Q: What does r2SCAN give for RuSi [#12]?
A: The stiffness matrix element C46 is 19.9 GPa.

Q: What does r2SCAN give for SrPdCr2O8 [#147]?
A: The stiffness matrix element C15 is -3.2 GPa.

Q: What does r2SCAN give for LaIrBN [P4/nmm]?
A: The stiffness matrix element C11 is 268 GPa, the stiffness matrix element C12 is 145 GPa, the stiffness matrix element C13 is 149 GPa, the stiffness matrix element C33 is 315 GPa, the stiffness matrix element C44 is 75.8 GPa and the stiffness matrix element C66 is 124 GPa.

Task: estimate the r2SCAN+rVV10 result for NaCaBr3 [R-3].
Answer: stiffness matrix element C15 -0.1 GPa

Q: What does r2SCAN give for CuAlGe [#216]?
A: The stiffness matrix element C11 is 135 GPa, the stiffness matrix element C12 is 85.0 GPa and the stiffness matrix element C44 is 58.4 GPa.

Task: estimate the r2SCAN result for Hg2Te2O7 [#15].
Answer: stiffness matrix element C44 24.4 GPa, stiffness matrix element C55 45.0 GPa, stiffness matrix element C66 30.0 GPa, stiffness matrix element C15 21.1 GPa, stiffness matrix element C25 -18.1 GPa and stiffness matrix element C35 38.6 GPa

Task: estimate the r2SCAN result for Sr2Cu3InGe4 [P-4m2].
Answer: stiffness matrix element C11 117 GPa, stiffness matrix element C12 37.6 GPa, stiffness matrix element C13 58.3 GPa, stiffness matrix element C33 118 GPa, stiffness matrix element C44 45.2 GPa and stiffness matrix element C66 37.8 GPa

Q: What does r2SCAN give for Mg2In3Ga4 [#2]?
A: The stiffness matrix element C11 is 59.7 GPa, the stiffness matrix element C12 is 45.3 GPa, the stiffness matrix element C13 is 45.0 GPa, the stiffness matrix element C22 is 53.7 GPa, the stiffness matrix element C23 is 37.7 GPa and the stiffness matrix element C33 is 62.8 GPa.

Q: What does r2SCAN+U+rVV10 give for MnSO3·3H2O [P212121]?
A: The stiffness matrix element C44 is 20.2 GPa, the stiffness matrix element C55 is 24.2 GPa and the stiffness matrix element C66 is 15.6 GPa.

Q: What does r2SCAN give for Sr2FeN2 [P-1]?
A: The stiffness matrix element C44 is 29.5 GPa, the stiffness matrix element C55 is 32.2 GPa, the stiffness matrix element C66 is 31.9 GPa, the stiffness matrix element C14 is -6.9 GPa, the stiffness matrix element C15 is 0.5 GPa and the stiffness matrix element C16 is 1.5 GPa.

Q: What does r2SCAN give for YNbIr2Sb2 [#31]?
A: The stiffness matrix element C44 is 64.0 GPa, the stiffness matrix element C55 is 69.3 GPa and the stiffness matrix element C66 is 65.1 GPa.

Q: What does r2SCAN give for Ca5Pt4 [#12]?
A: The stiffness matrix element C11 is 81.7 GPa, the stiffness matrix element C12 is 56.9 GPa, the stiffness matrix element C13 is 51.1 GPa, the stiffness matrix element C22 is 86.4 GPa, the stiffness matrix element C23 is 51.8 GPa and the stiffness matrix element C33 is 84.6 GPa.

Q: What does r2SCAN give for Dy3TaO7 [#20]?
A: The stiffness matrix element C11 is 191 GPa, the stiffness matrix element C12 is 82.7 GPa, the stiffness matrix element C13 is 113 GPa, the stiffness matrix element C22 is 305 GPa, the stiffness matrix element C23 is 117 GPa and the stiffness matrix element C33 is 328 GPa.

Task: estimate the r2SCAN+U result for NiRhAsO6 [#163].
Answer: stiffness matrix element C11 361 GPa, stiffness matrix element C12 149 GPa, stiffness matrix element C13 89.6 GPa, stiffness matrix element C33 191 GPa, stiffness matrix element C44 71.9 GPa and stiffness matrix element C15 -6.7 GPa

Task: estimate the r2SCAN+rVV10 result for C30H32N6NiO4P2S4 [#2].
Answer: stiffness matrix element C24 0.4 GPa, stiffness matrix element C25 -0.7 GPa, stiffness matrix element C26 0.2 GPa, stiffness matrix element C34 -8.9 GPa, stiffness matrix element C35 1.5 GPa and stiffness matrix element C36 -2.1 GPa

Q: What does r2SCAN+rVV10 give for La4SnPSe2 [#10]?
A: The stiffness matrix element C44 is 54.6 GPa, the stiffness matrix element C55 is 53.7 GPa, the stiffness matrix element C66 is 39.8 GPa, the stiffness matrix element C15 is -21.6 GPa, the stiffness matrix element C25 is 19.5 GPa and the stiffness matrix element C35 is -0.3 GPa.